Calculated properties

| Formula | Symmetry | Functional | V/N [Å³ per atom] |
|---|---|---|---|
| Zr2TaFe8Al | R3m | DFT (r2SCAN) | 14 |